Computed values

We ran r2SCAN on monoclinic Zr₂LiS₄ in P2/m and found that its electron-phonon coupling strength λ is 0.506 and its mean free path l_e of conduction electrons at 300 K is 3.120 nm.
When orthorhombic Al₂In₂PAsSb₂ in Fmm2 is calculated with LDA (remark: doubtful: the gap is so narrow that the bands may be inverted), the orientationally averaged effective hole mass (harmonic average) is 0.096 mₑ.
When Ti6Nb3NiPd2 in Cmmm is calculated with r2SCAN+rVV10, the N(E) within ~0.4 eV of E_F is 0.980 states/eV per atom and the enthalpy of mixing ΔH_mix from the P4/mmm end members Ti₂NbPd and Ti₂NbNi is 9.663 meV per atom.
When triclinic Cd₆TeS₅ in P1 is calculated with r2SCAN, the theoretical bandgap is 0.57 eV.
We ran rev-vdW-DF2 on rhombohedral Li₄SrSb₂ in R3̄m ([11̄00]–[0001] shear strain: +4.5%) and found that its minimum optical phonon frequency ω_min at the Γ point (imaginary modes negative) is 64.93 1/cm.
We ran r2SCAN on orthorhombic Ra₄TeSeF₄ in Cmmm and found that its enthalpy of formation is -3.28 eV/atom.
When tetragonal Cu₂InGaSe₄ in I4̄ is calculated with PET-OMat-S+D3(BJ) (machine-learned potential), the enthalpy of formation is -0.40 eV/atom.
We ran PBEsol on orthorhombic HfV₃N₄ in Pmm2 (remark: without LO-TO splitting) and found that its ω_max(Γ) is 735 1/cm.